With DFT (PBEsol), we obtain for Ta3NbC3Si (Immm) a density of states within about 0.2 eV of the Fermi energy of 0.446 states/eV per atom.
With rev-vdW-DF2, we obtain for Cd1 Cu1 O2 (P4/mmm, #123) (remark: doubtful) a density of states within about 0.2 eV of the Fermi energy of 0.194 states/eV per atom.
Calculations on N3 Ti2 Zr1 (P-3m1, #164) (biaxial ε_∥ = -1.5%, (10-10) plane) with DFT (PBEsol) yield a density of states within about 0.2 eV of the Fermi energy of 0.350 states/eV per atom, a strain energy of 8.572 meV per atom and an avg. in-plane stress (+ = tension) of -8.965 GPa.
Calculations on Ni4AgCuSn2 (R-3m) (+1.6% uniaxial strain along [1-100]) with DFT (PBE) yield a density of states within about 0.2 eV of the Fermi energy of 0.575 states/eV per atom, a strain energy of 0.477 meV per atom and a uniaxial normal stress (compression negative) of 0.493 GPa.